According to rev-vdW-DF2, hexagonal MoTaS2Te2 (space group P-6m2) (-1.6% uniaxial strain along [0001]) has an average transverse strain of 0.187 %. At the PBE+D3(BJ) level, w-BN (+2% uniaxial strain along [0001]) shows a softest optical mode frequency at q = 0 (negative if unstable) of 470.3 cm^-1 and an average ε∞ of 4.642. Experiment gives unstrained BN (phase not stated) an electronic permittivity of 4.5.